Calculated properties

When NH2 adsorbed on Ru(0001) precovered with 0.6 cymene per nm² (1.59 nm² cell, cymene: p-cymene) is calculated with optB88-vdW//rev-vdW-DF2 (remark: the same calculation in rev-vdW-DF2 missed its lab check on clean surfaces), the energy of formation from NH3(g) and H2(g) is -0.68 eV. When the SiI3 adsorbate on Mo(110) is calculated with r2SCAN+rVV10//rev-vdW-DF2 (remark: the same calculation in rev-vdW-DF2 missed its lab check; some starts fell apart, so it may be short-lived), the formation energy relative to HI(g), SiH4(g) and H2(g) is -4.78 eV.